{"compound": "Si(111), with one H on each top Si atom", "system": "etch step (*Si)Ge(OH)3 → *Si(OH) + Ge(OH)2(g) (Ge(OH)2 leaving), 1.15 nm² cell", "method": "transition-state theory on RPBE//r²SCAN+rVV10", "remark": "r2SCAN+rVV10 missed its lab check on barriers", "base-10 logarithm of the rate constant over the barrier, in s⁻¹, at 25 °C": -4.4, "base-10 logarithm of the rate constant over the barrier, in s⁻¹, at 250 °C": 2.8, "base-10 logarithm of the rate constant over the barrier, in s⁻¹, at 600 °C": 6.6}
{"compound": "cubic indium oxide", "system": "Si on the In site, charge +1, S6 symmetry, local vibrational mode: the highest of 3 found about its light atoms, mostly of atoms other than the defect's Si", "method": "PBEsol at r²SCAN's lattice", "remark": "its lab check passed, but had no case like this; further local modes may be missing", "harmonic frequency [1/cm]": 642}
{"compound": "amorphous InGaZnO4 (cooled at 270 K/ps)", "system": "Zn atom (bonded to 4 O; 3.62 Å from the defect) at interstitial H (charge -1; as a hydroxyl; nearest metals Ga at 2.4 Å, In at 2.5 Å, Zn at 2.6 Å, In at 2.7 Å and Zn at 2.7 Å)", "method": "r2SCAN", "remark": "such values missed their lab check; a learned potential made the glass; it may ionize in a larger cell; metals trap two of the electrons, and in HSE06 such forms are almost never as stable as charge +1; includes a lasting rearrangement of the glass", "⁶⁷Zn quadrupolar coupling constant C_Q [MHz]": -23.9, "asymmetry parameter of the nuclear quadrupole interaction": 0.71}
{"compound": "a-HfO2 (6.7 OH/nm²)", "system": "reaction PH3 → PH2* + H* (with the H going to the surface's O), cell footprint 1.19 nm²", "method": "rev-vdW-DF2//r²SCAN+rVV10", "remark": "r2SCAN+rVV10 missed its lab check on barriers; one patch of a glass that a learned potential made; other bonds change too", "ΔE‡ (from the adsorbed state) [eV]": 0.86, "transition-state energy relative to the separated reactants [eV]": 0.36}
{"compound": "gas-phase dissociative electron attachment e⁻ + guan → (CH3)2NC(N)NCH(CH3)2 + iPr⁻", "system": "parent molecule: the neutral radical of the N,N'-diisopropyl-2-dimethylamidoguanidinato ligand", "method": "ωB97M-V//ωB97X-D3(BJ)", "remark": "not checked against measurements", "0 K thermochemical threshold energy [eV]": 3.38}
{"compound": "bare Rh(111)", "system": "reaction Cl* + H* → HCl (ligand's removal by adsorbed hydrogen; following HCl → Cl* + H*), 0.99 nm² cell", "method": "transition-state theory on r²SCAN+rVV10", "remark": "not checked against measurements; r2SCAN+rVV10's magnetism here may be an artefact; the products lie above the transition state", "log k (base 10, s⁻¹), 100 °C": -8.6, "log k (base 10, s⁻¹), 200 °C": -3.6, "log k (base 10, s⁻¹), 300 °C": -0.4, "log k (base 10, s⁻¹), 400 °C": 1.9}
{"compound": "Mo(110), with half a layer of O in threefold hollows (2×1)", "system": "surface Mo atom (bonded to O and 10 Mo, and to C and In of the adsorbate; 1.1 Å below the adsorbate-free surface's top heavy atom) beside reacted InMe3 (split into CH3In (on Mo) and 2 × CH3 (on Mo)), coverage 0.89 per nm²", "method": "RPBE ΔSCF on r²SCAN+rVV10 geometries", "remark": "its lab check passed, but had no case like this; other products may be lower", "molybdenum 3d5/2 electron binding energy below the Fermi level after calibration against a single experimental peak [eV]": 228.04, "Mo 3d5/2 relative binding energy (substrate line set to zero) [eV]": 0.15}
{"compound": "single Mo adatom on Ta(110) with Ag in a quarter of its top layer", "method": "r²SCAN+rVV10", "remark": "the added element's arrangement is assumed", "nearest-neighbour distance to Ta at the preferred adsorption site [Å]": 2.36, "adatom z coordinate at its ground-state site, with the clean surface's topmost atom at z = 0 [Å]": 1.40, "Bader charge at the preferred adsorption site [e]": -0.36, "adatom local spin magnetic moment, magnitude, by Hirshfeld analysis at the energetically most favourable site [Bohr magnetons]": 0.00}
{"compound": "Al2O3 on InGaZnO4 (both amorphous)", "system": "O atom (bonded to 3 Al at 1.77 to 1.80 Å; 2.7 Å from the defect's centre; 1.5 Å into the amorphous Al2O3 from the interface) at an O vacancy with added N (charge +1; 0.1 Å into the amorphous InGaZnO4 from the interface) in a stack", "method": "PBEsol ΔSCF on HSE06 geometries", "remark": "atoms' shifts narrowly missed their lab check; one small model of the interface; includes a wider rearrangement of the stack", "O 1s core-level shift (CLS) referenced to the same atom in the defect-free cell [eV]": 0.50, "O 1s chemical shift due to initial-state effects, relative to the same atom in the defect-free system [eV]": 0.49, "final-state contribution to the O 1s core-level shift relative to the same atom without the defect [eV]": 0.01}
{"compound": "a-Al2O3 (7.2 OH/nm²)", "system": "reaction RuCpEt(CO)2 → Ru(C5H5)Et(CO)* + CO (RuCpEt(CO)2 = dicarbonyl(cyclopentadienyl)(ethyl)ruthenium), 10 Pa gas pressure, 1.11 nm² cell", "method": "transition-state theory on optB88-vdW//r²SCAN+rVV10", "remark": "r2SCAN+rVV10 missed its lab check on sticking probabilities; includes a surface proton's move; one patch of a glass that a learned potential made; the slab has a lower form; with estimated vibrations", "log10 of the net turnover frequency in s⁻¹ at 150 °C, neglecting competing reactions": -13.4, "log10 of the net turnover frequency in s⁻¹ at 250 °C, neglecting competing reactions": -11.2, "log10 of the net turnover frequency in s⁻¹ at 350 °C, neglecting competing reactions": -9.7, "log10 of the net turnover frequency in s⁻¹ at 450 °C, neglecting competing reactions": -8.6}
{"compound": "Si3N4/GaN stack with interfaces on the polar GaN faces", "system": "Si atom (bonded to 2 N at 1.80 to 1.98 Å and 1 Si at 2.34 Å; 1.4 Å from the defect's centre; 4.2 Å into the amorphous Si3N4 from the interface at the Ga face (0001) of GaN) at an N vacancy (charge -1; 5.1 Å into the amorphous Si3N4 from the interface at the Ga face (0001) of GaN) in a stack", "method": "r²SCAN ΔSCF on HSE06 geometries", "remark": "atoms' shifts narrowly missed their lab check; one small model of the interface; includes a wider rearrangement of the stack; the frozen core made Si's shifts 12% too large in test molecules; not converged with the cell's size", "Si 2p core-level shift (CLS) referenced to the same atom in the defect-free cell [eV]": -3.05}
{"compound": "the second intermediate in the aqueous cleavage of the Si-N bond of SiF3-NHSiH3 (a cluster model of silicon nitride) by H3PO4 with H3O⁺", "system": "3 further explicit waters, etchant at 1 mol/L, its parts already together, associative path; at this point: adduct", "method": "B3LYP-D4/C-PCM", "Si–N(leaving group) distance [Å]": 1.924, "Si–O bond distance (new bond) [Å]": 1.667, "angle subtended at the central atom by the added group and the leaving group [degrees]": 87}